Formula	System	Theory	Remark	Quadrupole coupling C_Q of ¹¹⁵In [MHz]	Field-gradient asymmetry η
amorphous In-Ga-O with In:Ga = 3:1	In atom (bonded to 5 O; 3.42 Å from the defect) at interstitial H (charge +1; as a hydroxyl; nearest metals In at 2.7 Å, In at 2.7 Å, In at 2.8 Å, In at 2.9 Å and In at 3.0 Å)	r2SCAN	such values missed their lab check, which had only other elements; a learned potential made the glass; includes a lasting rearrangement of the glass; the sign means little, as η is near 1	143	0.98
amorphous In-Zn-O with In:Zn = 2:1	In atom (bonded to 6 O at 2.16 to 2.33 Å), defect-free, melt-quenched sample 4	r2SCAN	such values missed their lab check, which had only other elements; a learned potential made the glass	-71	0.69